Calculated properties

We ran vdW-DF3-opt1 on the (110) facet of LaYRuPd in F-43m (9.9 Å film) and found that its DOS within ~0.2 eV of E_F is 0.643 states/eV per atom.